First-principles data

crystal & space group & theory & remark & result \\
\hline
RuNbO$_{4}$ & Cmmm & GGA-PBEsol & - & density of states within about 0.4 eV of the Fermi level 0.639 states/eV per atom; highest zone-centre vibration of the computed cell 686.6 cm⁻¹; largest spin moment on one atom 0.234 μB \\
InN (indium mononitride) & P$\bar{6}$m2 & PBE+D3 & doubtful & density of states within about 0.4 eV of the Fermi level 0.198 states/eV per atom \\